Computed values

Q: What does ωB97M-V without VV10//ωB97X-D3(BJ) give for gaseous TeOF4 (name: tetrafluorooxotellurium)?
A: The permanent electric dipole moment is 0.97 D.